Formula; Space group; Method; Enthalpy of mixing ΔH_mix with respect to pure Im-3m molybdenum and Im-3m tungsten [meV/atom]
ordered Mo0.75W0.25; #225; RPA@r²SCAN; 1.961